First-principles data

crystal  space group  system  functional  remark  result  measured
LiTi<sub>2</sub>As<sub>3</sub>  P-4m2  -  PBEsol  -  elastic constant C33 171.0 GPa; elastic constant C44 24.25 GPa; Poisson's ratio (Hill average) 0.315; longitudinal speed of sound in a polycrystal 5.405 km/s; transverse speed of sound in a polycrystal 2.806 km/s; elastic Debye temperature 372.4 K  -
GeBi2Se4  R-3m  -  rVV10  -  mean electron effective mass 0.14 electron masses  -
Be<sub>4</sub>CdS<sub>5</sub>  I-4m2  -  PBEsol  -  birefringence (extraordinary less ordinary index) 0.058  -
GaAl<sub>3</sub>P<sub>3</sub>Sb  Cm  uniaxial strain ∥ [010]: -3%  GFN1-xTB (tight binding)  -  volume 22.1 Å³ per atom  -
Pb<sub>3</sub>Cd<sub>2</sub>S<sub>3</sub>Te<sub>2</sub>  R3m  -  MACE-MPA-0 (machine-learned potential)  -  formation energy -0.44 eV per atom  -
PtB  I4/mmm  -  BEEF-vdW  -  density of states within about 0.2 eV of the Fermi level 0.113 states/eV per atom; Drude plasma energy (mean over directions) 3.503 eV; Drude plasma energy (in the basal plane) 3.944 eV; Drude plasma energy (along c) 2.390 eV; resistivity times mean free path, ρλ (mean over directions) 33.96 10⁻¹⁶ Ω m²; resistivity times mean free path, ρλ (in the basal plane) 28.29 10⁻¹⁶ Ω m²  -
AuInS<sub>2</sub>  P4<sub>2</sub>/m  -  PBEsol  -  static dielectric constant 7.0  -
BeAg2GeTe4  I-42m  -  WC  -  density of states within about 0.2 eV of the Fermi level 0.290 states/eV per atom  -
KCaI<sub>2</sub>Br  P1  biaxially strained by +3% in the (001) plane  r2SCAN  -  volume 43.4 Å³ per atom  -
CaIrGaMg  R3m  -  PET-OMAD-S (machine-learned potential)  -  shear modulus (Hill average) 17.04 GPa; Young's modulus (Hill average) 45.49 GPa; elastic constant C11 104.3 GPa; elastic constant C12 69.13 GPa; elastic constant C13 17.88 GPa; elastic constant C33 50.03 GPa  -
rutile RuO<sub>2</sub>  -  biaxially strained by -0.75% in the (001) plane  mBEEF  -  computed band gap 0.00 eV  unstrained RuO2 (rutile, P42/mnm): band gap 0 eV (metallic, no gap)
Ti<sub>2</sub>TaMo<sub>3</sub>  Cmmm  uniaxial strain ∥ [100]: -1%  r2SCAN  without LO-TO splitting  highest zone-center phonon frequency 255 cm⁻¹  -
Mn  R-3m  +2% biaxial strain in the (0001) plane  PET-OMAD-S (machine-learned potential)  -  lowest optical phonon at the zone centre (negative if imaginary) 97.80 cm⁻¹  -
K<sub>2</sub>CdBrCl<sub>3</sub>  Cm  -  r2SCAN  -  volume 29.1 Å³ per atom  -
BaTiRhP2  F222  -  r2SCAN  -  density of states within about 0.4 eV of the Fermi level 0.430 states/eV per atom  -
Hf<sub>3</sub>Ge<sub>3</sub>N<sub>8</sub>  R-3m  -  PBEsol  doubtful: two programs disagree under PBEsol  formation energy -0.72 eV per atom  -